| crystal | symmetry | functional | density [g/cm³] | energy above competing phases [meV/atom] | cohesive energy [eV/atom] | states at Fermi level [per eV per atom] |
|---|---|---|---|---|---|---|
| Zr6C5 | #12 | DFT-r2SCAN | 6.39 | -15 | 7.54 | 0.23 |